DFT results

[r2SCAN+D3(BJ)] HfZrSe3Te (space group P3m1), -0.75% uniaxial strain along [1-100]: lattice constant a = 3.792 Å, lattice constant c = 12.75 Å, density = 6.603 g/cm³, mean distance to the nearest neighbour = 2.706 Å, shortest distance from Se to its first shell of neighbours = 2.662 Å, longest distance from Se to its first shell of neighbours = 2.682 Å
[PET-MAD-S 1.6 (machine-learned potential)] orthorhombic YRhC2 (space group Amm2), +1% uniaxial strain parallel to [010] (remark: without LO-TO splitting): highest zone-center phonon = 1415 cm-1